Computed values

Pd2HfSr [P4/mmm, #123] by MACE-MPA-0 (machine-learned potential) => elastic constant C44 25.40 GPa, Poisson's ratio (Hill average) 0.288, longitudinal speed of sound in a polycrystal 3.489 km/s, transverse speed of sound in a polycrystal 1.904 km/s, elastic Debye temperature 225.5 K
AlPd3 [I4/mcm, #140] by PET-OMat-S (machine-learned potential) => elastic constant C44 53.23 GPa, Poisson's ratio (Hill average) 0.369, longitudinal speed of sound in a polycrystal 4.741 km/s, transverse speed of sound in a polycrystal 2.163 km/s, elastic Debye temperature 294.7 K
Zn2Li2PSb [R3m, #160] by SevenNet-0 (machine-learned potential) => elastic constant C44 17.84 GPa, Poisson's ratio (Hill average) 0.323, longitudinal speed of sound in a polycrystal 3.799 km/s, transverse speed of sound in a polycrystal 1.944 km/s, elastic Debye temperature 243.1 K
Cd3Hg2S4Se [R3m] by MACE-MPA-0 (machine-learned potential) => elastic constant C44 12.08 GPa, Poisson's ratio (Hill average) 0.362, longitudinal speed of sound in a polycrystal 3.392 km/s, transverse speed of sound in a polycrystal 1.577 km/s, elastic Debye temperature 175.3 K
Ni3Mo4 [P6/mmm, #191] by EAM (force field) => elastic constant C44 57.76 GPa, Poisson's ratio (Hill average) 0.292, longitudinal speed of sound in a polycrystal 5.431 km/s, transverse speed of sound in a polycrystal 2.941 km/s, elastic Debye temperature 403.9 K
Cd4SSeTe2 [P3m1] by PBEsol => elastic constant C44 12.31 GPa, Poisson's ratio (Hill average) 0.362, longitudinal speed of sound in a polycrystal 3.425 km/s, transverse speed of sound in a polycrystal 1.595 km/s, elastic Debye temperature 171.8 K
ScGeTe [P4/nmm, #129] by PET-MAD-S 1.6 (machine-learned potential) => elastic constant C44 45.03 GPa, Poisson's ratio (Hill average) 0.228, longitudinal speed of sound in a polycrystal 4.526 km/s, transverse speed of sound in a polycrystal 2.687 km/s, elastic Debye temperature 315.1 K
Au3HgTa4Zr4 [I4mm, #107] by MACE-MPA-0 (machine-learned potential) => elastic constant C44 60.28 GPa, Poisson's ratio (Hill average) 0.348, longitudinal speed of sound in a polycrystal 3.905 km/s, transverse speed of sound in a polycrystal 1.883 km/s, elastic Debye temperature 233.5 K
YNiGa [P63/mmc] by r²SCAN => elastic constant C44 47.72 GPa, Poisson's ratio (Hill average) 0.343, longitudinal speed of sound in a polycrystal 4.614 km/s, transverse speed of sound in a polycrystal 2.258 km/s, elastic Debye temperature 285.8 K
Mg4N2BrI [R-3m, #166] by PET-MAD-S 1.6 (machine-learned potential) => elastic constant C44 28.93 GPa, Poisson's ratio (Hill average) 0.224, longitudinal speed of sound in a polycrystal 5.764 km/s, transverse speed of sound in a polycrystal 3.438 km/s, elastic Debye temperature 445.8 K
MgTiRhAl [F-43m] by r²SCAN => elastic constant C44 106.7 GPa, Poisson's ratio (Hill average) 0.292, longitudinal speed of sound in a polycrystal 6.455 km/s, transverse speed of sound in a polycrystal 3.496 km/s, elastic Debye temperature 470.1 K
SnAl2S [I-42d, #122] by PET-MAD-S 1.6 (machine-learned potential) => elastic constant C44 32.16 GPa, Poisson's ratio (Hill average) 0.284, longitudinal speed of sound in a polycrystal 4.863 km/s, transverse speed of sound in a polycrystal 2.672 km/s, elastic Debye temperature 304.8 K
Cu6NiRh [P4/mmm, #123] by PET-OMat-S (machine-learned potential) => elastic constant C44 89.68 GPa, Poisson's ratio (Hill average) 0.359
TaLiN2 [R-3m, #166] by SevenNet-0 (machine-learned potential) => elastic constant C44 16.55 GPa, Poisson's ratio (Hill average) 0.309
BiHfAl [P4/nmm, #129] by PET-OMat-S (machine-learned potential) => elastic constant C44 29.39 GPa, Poisson's ratio (Hill average) 0.338, longitudinal speed of sound in a polycrystal 3.204 km/s, transverse speed of sound in a polycrystal 1.584 km/s, elastic Debye temperature 184.9 K
BSeF [P3m1, #156] by PET-MAD-S 1.6+D3(BJ) (machine-learned potential) => elastic constant C44 6.64 GPa, Poisson's ratio (Hill average) 0.201